{"formula": "NaMgAs", "sg": "P4/nmm, no. 129", "xc": "GW (G0W0@HSE06)", "calculated band gap [eV]": 2.3}